DFT results

Task: estimate the PBE result for K2LaAlTe4 (C2/m) (remark: doubtful: the gap is so narrow that the bands may be inverted).
Answer: hole effective mass (harmonic mean over directions) 0.305 m0

Task: estimate the r2SCAN result for ordered Zr0.25Ti0.75O2 (Cm) (under an applied pressure of 20 GPa).
Answer: hole effective mass (harmonic mean over directions) 0.845 m0